junction between InAs$_{1-x}$Sb$_{x}$ (x = 0.8125) and InSb on InSb(001) | HSE06+SOC (remark: a layer has next to no gap) | electron barrier from the first layer into the second 0.224 eV | hole barrier from the first layer into the second -0.017 eV | calculated first layer's gap -0.130 eV | calculated second layer's gap 0.077 eV
junction between InAs and GaSb on InP$_{0.875}$Sb$_{0.125}$(001) | HSE06+SOC | electron barrier from the first layer into the second 1.034 eV | hole barrier from the first layer into the second -0.654 eV | calculated first layer's gap 0.317 eV | calculated second layer's gap 0.698 eV [experimental value: the interface of GaSb with InAs: conduction band offset 0.88 eV (in size), valence band offset 0.51 eV (GaSb's edge is the higher, 300 K, from measured broken-gap overlap plus InAs gap)]
In0.375Al0.1875Ga0.4375Sb/In0.9375Ga0.0625As on AlSb(001) | HSE06+SOC | electron barrier from the first layer into the second -0.956 eV | hole barrier from the first layer into the second 0.509 eV | calculated first layer's gap 0.592 eV | calculated second layer's gap 0.146 eV
junction between Zn$_{0.5625}$Mg$_{0.4375}$S$_{0.6875}$Te$_{0.3125}$ and Hg$_{x}$Mg$_{1-x}$S (x = 0.5) on GaAs(110) | HSE06+SOC | electron barrier from the first layer into the second -0.978 eV | hole barrier from the first layer into the second 0.634 eV | calculated first layer's gap 2.351 eV | calculated second layer's gap 2.008 eV
junction between InAs and InAs$_{1-x}$P$_{x}$ (x = 0.875) on InP(110) | HSE06+SOC | electron barrier from the first layer into the second 0.341 eV | hole barrier from the first layer into the second 0.528 eV | calculated first layer's gap 0.375 eV | calculated second layer's gap 1.244 eV
AlAs0.9375Sb0.0625/GaAs on GaAs(001) | HSE06+SOC | electron barrier from the first layer into the second -0.055 eV | hole barrier from the first layer into the second -0.419 eV | calculated first layer's gap 1.778 eV | calculated second layer's gap 1.304 eV
junction between Si$_{1-x}$Ge$_{x}$ (x = 0.5625) and Si$_{1-x}$Ge$_{x}$ (x = 0.34375) on Si$_{0.25}$Ge$_{0.75}$(001) | HSE06+SOC | electron barrier from the first layer into the second -0.211 eV | hole barrier from the first layer into the second 0.110 eV | calculated first layer's gap 0.855 eV | calculated second layer's gap 0.754 eV
junction between GaSb and In$_{0.375}$Al$_{0.625}$As$_{0.5}$Sb$_{0.5}$ on GaSb(001) | HSE06+SOC | electron barrier from the first layer into the second 0.120 eV | hole barrier from the first layer into the second 0.482 eV | calculated first layer's gap 0.589 eV | calculated second layer's gap 1.191 eV
junction between SrHf$_{x}$Ti$_{1-x}$O$_{3}$ (x = 0.25) and K$_{x}$Ag$_{1-x}$NbO$_{3}$ (x = 0.5) on K$_{0.5}$Ag$_{0.5}$NbO$_{3}$(001) | a dielectric-dependent hybrid+SOC (remark: this method failed a lab check: barrier for electrons) | electron barrier from the first layer into the second -0.582 eV
junction between LaGa$_{x}$In$_{1-x}$O$_{3}$ (x = 0.75) and KNbO$_{3}$ on SrTiO$_{3}$(001) | a dielectric-dependent hybrid+SOC (remark: this method failed a lab check: barrier for electrons) | electron barrier from the first layer into the second -2.671 eV
junction between GaAs$_{1-x}$P$_{x}$ (x = 0.9375) and AlP on AlP(001) | HSE06+SOC | electron barrier from the first layer into the second -0.564 eV | hole barrier from the first layer into the second 0.665 eV | calculated first layer's gap 2.148 eV | calculated second layer's gap 2.250 eV
junction between MgS$_{1-x}$Te$_{x}$ (x = 0.125) and ZnSe$_{1-x}$Te$_{x}$ (x = 0.1875) on ZnSe$_{0.8125}$Te$_{0.1875}$(110) | HSE06+SOC | electron barrier from the first layer into the second -0.504 eV | hole barrier from the first layer into the second -0.933 eV | calculated first layer's gap 3.450 eV | calculated second layer's gap 2.013 eV